Computed values

Sc4RhCu2In (space group #166), 4 GPa by PET-OMat-S (machine-learned potential) -> average volume per atom 17.8 Å³ per atom
ordered Zn0.5Hg0.5Se0.75S0.25 (space group #6) by SevenNet-0 (machine-learned potential) -> average volume per atom 26.2 Å³ per atom
CaCuZn2Se4 (space group I-42m), +2.4% uniaxial strain along [110] by PET-MAD-S 1.6 (machine-learned potential) -> average volume per atom 25.0 Å³ per atom
CuPtNi2Al2 (space group Amm2), +1.6% uniaxial strain along [001] by HSE06 hybrid DFT -> average volume per atom 12.6 Å³ per atom
AgYS2O8 (space group #12) by GGA-PBEsol -> average volume per atom 15.6 Å³ per atom
CsScZnF6 (space group #149) by GGA-PBEsol -> average volume per atom 18.4 Å³ per atom
HfVW2O10 (space group #8) by GGA-PBEsol -> average volume per atom 13.2 Å³ per atom
Co2Cu3Au3 (space group #10) by EAM (force field) -> average volume per atom 13.7 Å³ per atom